Compound & System & Theory & Result \\
\hline
Si(100)-(2×1):F with one F per dimer atom & etch step (*Si)2SiF2 + Cl2(g) → (*Si)SiClF2 + *SiCl (Cl2 breaking the Si-Si back bond; once the site has reacted with 1 F2), 1.18 nm² surface cell & r2SCAN+rVV10 & change in the slab's outward dipole per simulation cell on going from the unreacted surface to the saddle point -0.20 e Å \\
(101) surface of α-cristobalite SiO2 with a single-silanol density of 4.9 nm⁻² & etch step (*O)SiF3 + HF(g) + H2O(g) → *OH + H2O(g) + SiF4(g) (HF breaking the last Si-O back bond, with H2O as the proton's relay), 1.63 nm² surface cell & r2SCAN+rVV10 & change in outward dipole moment per cell after the reaction step and removal of any gaseous product, relative to the surface before the step 0.12 e Å \\